Crystal	Space group	System	Functional	Remark	Surface formation energy [J m-2]
K₃Bi₄Te₈(01-13) slab	P-3m1	-	r2SCAN meta-GGA	-	0.20
BiBr₃(001) slab	C2/m	-	optB86b-vdW	-	0.12
CaZnSe₂(111) slab	P-4m2	-	r2SCAN+rVV10	-	0.13
BaPt₂As₂(001) slab	P4/mmm	-	r2SCAN meta-GGA	-	0.51
CaScPd₂(111) slab	Fm-3m	-	DFT (PBE)	-	0.96
KPd₃In₂(11-21) slab	P6/mmm	-	r2SCAN meta-GGA	-	0.89
CaZrNi₄(111) slab	F-43m	non-spin-polarized	r2SCAN meta-GGA	-	1.52
ScGa₂(112) slab	Imma	-	DFT (PBE)	-	0.97
B33 ZrNi(010) slab	-	non-spin-polarized	r2SCAN meta-GGA	-	1.65
SrGaSiH(01-12) slab	P3m1	-	r2SCAN+rVV10	may be polar	1.07
CaLaMg₂Si₂(001) slab	P4mm	-	r2SCAN meta-GGA	-	0.67
spinel ZnCo₂O₄(100) slab	-	different surface termination, without spin polarization	r2SCAN meta-GGA	may be polar	2.21
ReRh(011) slab	Pmma	-	r2SCAN meta-GGA	-	3.18
TlCu₂S₂(103) slab	I4/mmm	-	DFT (PBE)	-	0.22
Li₂MgIr(111) slab	F-43m	-	r2SCAN meta-GGA	-	1.02
AuZr₃N₂(001) slab	Cmcm	-	r2SCAN meta-GGA	-	1.69
CoBe	Pm-3m	(310) surface, no spin	DFT (PBE)	-	2.89
ThPd₂Al₃(11-21) slab	P6/mmm	-	r2SCAN+rVV10	-	1.88
HfCu2As2	P-3m1	(0001) surface	r2SCAN+rVV10	-	0.72
Au2ZrAl	Fm-3m	(211) surface	r2SCAN meta-GGA	-	1.30
BaCuN(110) slab	Cmcm	-	r2SCAN+rVV10	-	0.52
ThSiS(001) slab	I4/mmm	-	r2SCAN+rVV10	-	0.70
NbRh(112) slab	P4/mmm	-	DFT (PBE)	-	2.33
MAX-phase Hf₂SnN(0001) slab	-	-	r2SCAN meta-GGA	-	1.60